Crystal	Space group	Functional	Remark	Result
Ti2Pt2AlSb (titanium platinum aluminum antimonide)	I-42d	r2SCAN	-	ε_inf 18.3; ε_ionic 5.58; refraction index 4.27; refractive index anisotropy (Δn) 0.011; below-bandgap Fresnel reflectance 0.385; electronic part of the polarisability (α_el) 23.0 Å³ per formula unit
CoGeTeO6	P-31c	r2SCAN+U and HSE06	-	ε_inf 3.81; ε_ionic 6.37; refraction index 1.95; refractive index anisotropy (Δn) 0.144; below-bandgap Fresnel reflectance 0.104; electronic part of the polarisability (α_el) 11.2 Å³ per formula unit
NaCo2Mo2O10H3	C2/m	r2SCAN+U and HSE06	has imaginary modes	ε_inf 3.38; refraction index 1.84; refractive index anisotropy (Δn) 0.108; below-bandgap Fresnel reflectance 0.087; electronic part of the polarisability (α_el) 21.4 Å³ per formula unit; largest ω_LO among the polar modes 3500 cm-1
RuSbO4	I41md	HSE06	-	ε_inf 5.93; refraction index 2.44; refractive index anisotropy (Δn) 0.165; below-bandgap Fresnel reflectance 0.175; electronic part of the polarisability (α_el) 10.0 Å³ per formula unit